DFT results

HSE06 gives SnNiPt$_{2}$ in P4/mmm a c$_{13}$ of 168.5 GPa, a c$_{33}$ of 305.6 GPa, a c$_{44}$ of 82.95 GPa, a Poisson's ratio (Hill) of 0.329, a longitudinal wave velocity of the polycrystalline aggregate of 4.526 km/s and an aggregate shear-wave velocity V$_{S}$ of 2.288 km/s.

r²SCAN predicts that Ir$_{6}$FeTi in P-6m2 (remark: not the ground state) has a c$_{13}$ of 183.8 GPa, a c$_{33}$ of 566.0 GPa, a c$_{44}$ of 121.1 GPa, a highest spin magnetic moment among all atomic sites of 3.083 μB, a Poisson's ratio (Hill) of 0.285 and a longitudinal wave velocity of the polycrystalline aggregate of 5.255 km/s.

r²SCAN gives CsPO$_{2}$ in P3$_{1}$21 a c$_{13}$ of 6.36 GPa, a c$_{33}$ of 36.43 GPa, a c$_{44}$ of 7.32 GPa, a Poisson's ratio (Hill) of 0.251, a longitudinal wave velocity of the polycrystalline aggregate of 2.796 km/s and an aggregate shear-wave velocity V$_{S}$ of 1.611 km/s.

PBEsol predicts that Ni$_{2}$Co$_{2}$GeSi in P4mm has a c$_{13}$ of 160.3 GPa, a c$_{33}$ of 346.2 GPa, a c$_{44}$ of 39.70 GPa, a highest spin magnetic moment among all atomic sites of 0.389 μB and a Poisson's ratio (Hill) of 0.387.

r²SCAN predicts that Al$_{3}$YO$_{6}$ in R-3 has a c$_{13}$ of 68.34 GPa, a c$_{33}$ of 325.6 GPa, a c$_{44}$ of 75.03 GPa, a Poisson's ratio (Hill) of 0.254, a longitudinal wave velocity of the polycrystalline aggregate of 8.941 km/s and an aggregate shear-wave velocity V$_{S}$ of 5.136 km/s.

r²SCAN predicts that MgMnSi in P4/nmm has a c$_{13}$ of 38.85 GPa, a c$_{33}$ of 169.4 GPa, a c$_{44}$ of 48.98 GPa, a highest spin magnetic moment among all atomic sites of 2.620 μB, a Poisson's ratio (Hill) of 0.201 and a longitudinal wave velocity of the polycrystalline aggregate of 6.359 km/s.

HSE06 predicts that Sc3PtMn2 in P4/mmm has a c$_{13}$ of 57.11 GPa, a c$_{33}$ of 112.5 GPa, a c$_{44}$ of 52.41 GPa, a highest spin magnetic moment among all atomic sites of 4.347 μB, a Poisson's ratio (Hill) of 0.260 and a longitudinal wave velocity of the polycrystalline aggregate of 4.832 km/s.

PBEsol predicts that Ga$_{2}$AgTa in P4/mmm (on the lattice of TaCuGa2) has a c$_{13}$ of 166.7 GPa, a c$_{33}$ of 309.5 GPa, a c$_{44}$ of 91.34 GPa, a Poisson's ratio (Hill) of 0.331, a longitudinal wave velocity of the polycrystalline aggregate of 5.301 km/s and an aggregate shear-wave velocity V$_{S}$ of 2.663 km/s.